{"formula": "zinc-blende GaAs", "sg": "F-43m", "case": "Si on As's site next to Si on As's site, in its lowest form at each charge", "xc": "HSE", "remark": "the pair may not be bound", "formation enthalpy change ΔHf of the defect (q = -2, EF = E_VBM) at -1.5% hydrostatic volumetric strain [meV]": -3, "formation enthalpy change ΔHf of the defect (q = -2, EF = E_VBM) at +1.5% hydrostatic volumetric strain [meV]": -1, "E_f(ε) − E_f(0) for charge state q = -2 with EF at the VBM, biaxial strain ε = -2% in the (001) plane, most favorable orientation [meV]": -171, "E_f(ε) − E_f(0) for charge state q = -2 with EF at the VBM, biaxial strain ε = +2% in the (001) plane, most favorable orientation [meV]": -284, "strain-induced shift in formation energy for the lowest-energy defect orientation, uniaxial stress along [110], -1% strain, q = -2, EF = E_VBM [meV]": -120, "strain-induced shift in formation energy for the lowest-energy defect orientation, uniaxial stress along [110], +1% strain, q = -2, EF = E_VBM [meV]": -69}
{"formula": "monoclinic HfO2", "sg": "P21/c", "case": "Si–S complex (Si_Hf–S_O), most favourable atomic arrangement for each defect charge", "xc": "HSE", "remark": "not checked against measurements", "change in defect formation energy at -1.5% volumetric strain under hydrostatic deformation, charge state 0 [meV]": 164, "change in defect formation energy at +1.5% volumetric strain under hydrostatic deformation, charge state 0 [meV]": -166, "change in defect formation energy at -2% biaxial strain in the (001) plane for charge state 0 [meV]": -115, "change in defect formation energy at +2% biaxial strain in the (001) plane for charge state 0 [meV]": -63, "ΔE^f (q = 0, σ ∥ [100], ε = -1%) [meV]": 29, "ΔE^f (q = 0, σ ∥ [100], ε = +1%) [meV]": -33}
{"formula": "wurtzite GaN", "sg": "P63mc", "case": "Li on Ga's site next to Mg on Ga's site, in its lowest form at each charge", "xc": "HSE", "remark": "the pair may not be bound; not checked against measurements", "formation enthalpy change ΔHf of the defect (q = -3, EF = E_VBM) at -1.5% hydrostatic volumetric strain [meV]": 108, "formation enthalpy change ΔHf of the defect (q = -3, EF = E_VBM) at +1.5% hydrostatic volumetric strain [meV]": -120, "formation energy at -2% (001) biaxial strain relative to the unstrained crystal, charge state -3, Fermi level at the valence band maximum [meV]": 52, "formation energy at +2% (001) biaxial strain relative to the unstrained crystal, charge state -3, Fermi level at the valence band maximum [meV]": -601, "strain-induced shift in formation energy for the lowest-energy defect orientation, uniaxial stress along [100], -1% strain, q = -3, EF = E_VBM [meV]": -100, "strain-induced shift in formation energy for the lowest-energy defect orientation, uniaxial stress along [100], +1% strain, q = -3, EF = E_VBM [meV]": -138}
{"formula": "4H-SiC", "sg": "P63mc", "case": "B–Al complex (B_Si–Al_Si), most favourable atomic arrangement for each defect charge", "xc": "HSE", "remark": "not checked against measurements", "formation enthalpy change ΔHf of the defect (q = -1, EF = E_VBM) at -1.5% hydrostatic volumetric strain [meV]": -1, "formation enthalpy change ΔHf of the defect (q = -1, EF = E_VBM) at +1.5% hydrostatic volumetric strain [meV]": -7, "formation energy at +2% (001) biaxial strain relative to the unstrained crystal, charge state -1, Fermi level at the valence band maximum [meV]": -207, "strain-induced shift in formation energy for the lowest-energy defect orientation, uniaxial stress along [100], -1% strain, q = -1, EF = E_VBM [meV]": -90, "strain-induced shift in formation energy for the lowest-energy defect orientation, uniaxial stress along [100], +1% strain, q = -1, EF = E_VBM [meV]": -73}